Simulation summary

amorphous SiO2 between Ru(0001) electrodes with 1.1 more O per nm², O atom (bonded to 2 Si at 1.66 to 1.67 Å and 1 Ru at 2.44 Å; 2.5 Å into the amorphous SiO2 from the electrode's outer plane) in a stack / LAK ΔSCF on r²SCAN geometries (remark: atoms' shifts narrowly missed their lab check; one small model of the interface; the oxide's binding energies are probably too high) / O 1s BE (vs. EF, calibrated to one measured line) 532.27 eV
isolated Ru adatom on Ta(110) whose top layer contains Si at a fraction of 1/4 / r²SCAN+rVV10 (remark: the added element's arrangement is assumed) / shortest interatomic distance to Ta at the top of the lowest hopping barrier 2.33 Å / height above the topmost atom of the clean surface at the saddle point of the lowest-barrier hop 1.75 Å / QTAIM (Bader) charge at the saddle point of the lowest-barrier hop -0.77 e / Hirshfeld spin moment (absolute value) of the diffusing adatom at the top of the lowest hopping barrier 0.06 μ_B
gas-phase reaction HfCp2Cl2 + Si(OH)(CH3)(OSiH3)2 → Hf(OSi(CH3)(OSiH3)2)CpCl2 + CpH, second reactant: a molecular model of a silanol beside a methyl; surface modeled: a low-k organosilicate / transition-state theory with Eckart tunneling on ωB97M-V//ωB97X-D3(BJ) (remark: not checked against measurements) / log10 k at 100 °C (high-pressure limit, k in cm³ molecule⁻¹ s⁻¹) -23.7 / log10 k at 200 °C (high-pressure limit, k in cm³ molecule⁻¹ s⁻¹) -22.5 / log10 k at 300 °C (high-pressure limit, k in cm³ molecule⁻¹ s⁻¹) -21.6 / log10 k at 400 °C (high-pressure limit, k in cm³ molecule⁻¹ s⁻¹) -21.0
gaseous Ta(OH), name: hydroxotantalum / ωB97X-D3(BJ) / zero-point energy 0.303 eV